Calculated properties

Q: What does HISS give for V_Si near the 4H-SiC/SiO2 interface, SiO2 on both polar faces (3.8 Å from the SiO2/4H-SiC(000-1) interface (C face, interface 2), on the SiC side, site bonded to 4 C) (remark: one site in one model; a metastable level in HSE06; the defect moves or rebonds away from this site; the same calculation in HSE06 missed its lab check)?
A: The (+1/-1) charge transition level above the VBM of 4H-SiC is 2.15 eV.